First-principles data

| Compound | Space group | Functional | Result |
|---|---|---|---|
| Sr2Pt4In3Ge | P-4m2 | r²SCAN | bandgap calculated with spin–orbit coupling (SOC) 0.00 eV |
| VCrMnAl | F-43m | r²SCAN | real part ε_1 of the complex permittivity for 633 nm light 6.3; absorptive part ε_2 of the complex permittivity for 633 nm light 19 |
| BaMn2CmO6 | P4/mmm | r2SCAN+U | NN Mn–O separation 1.91 angstrom; minimum Cm–O interatomic distance 2.62 angstrom; NN Ba–O separation 2.75 angstrom |
| Hf2FePdCu2Al2 | P-4m2 | r²SCAN | PDOS(E_F) of hafnium 5d orbitals per eV per atom of Hf 0.90; PDOS(E_F) of iron 3d orbitals per eV per atom of Fe 0.59; PDOS(E_F) of palladium 4d orbitals per eV per atom of Pd 0.18; PDOS(E_F) of copper 3d orbitals per eV per atom of Cu 0.19; PDOS(E_F) of aluminum 3p orbitals per eV per atom of Al 0.31 |